{"formula": "NbZr2HfO8", "sg": "Amm2", "xc": "SevenNet-l3i5 (machine-learned potential)", "formation energy [eV/atom]": -3.07}
{"formula": "NbTaCrC3", "sg": "P3m1", "xc": "PBE", "remark": "doubtful: it includes the strain energy of another functional's geometry", "formation energy [eV/atom]": -0.35}
{"formula": "RuPd", "sg": "P4/mmm", "xc": "r2SCAN", "formation energy [eV/atom]": 0.29}
{"formula": "Ni2CoFe", "sg": "C2/m", "xc": "LDA", "formation energy [eV/atom]": 0.01}
{"formula": "Zn2CdMgO4", "sg": "P1", "xc": "PBEsol", "formation energy [eV/atom]": -1.63}
{"formula": "Sn6YLu", "sg": "P4/mmm", "xc": "SevenNet-0 (machine-learned potential)", "formation energy [eV/atom]": -0.40}
{"formula": "Ni2Pd5Co3", "sg": "P3m1", "xc": "SevenNet-l3i5 (machine-learned potential)", "formation energy [eV/atom]": 0.07}
{"formula": "Sn4AgAu2Cu", "sg": "P2/m", "xc": "SevenNet-l3i5 (machine-learned potential)", "formation energy [eV/atom]": -0.10}